Computed values

Formula & Case & Functional & Remark & Trap level Et(0/-2) referenced to EV of orthorhombic HfO2 [eV] & Transition level below conduction band of orthorhombic HfO2 (0/-2) [eV] & (0/-2) charge transition level above the VBM of amorphous SiO2 [eV] & EC − Et (0/-2, a-SiO2) [eV] \\
\hline
interstitial O near the interface of orthorhombic HfO2(100) on amorphous SiO2 & 6.2 Å into the amorphous SiO2 from interface 2, bonded to 2 Si at charge 0, bonded to 2 Si at charge -2 & HSE06 & one site in one model; its depth differs with its charge; this method missed its lab check & 2.87 & 3.16 & 3.39 & 4.08 \\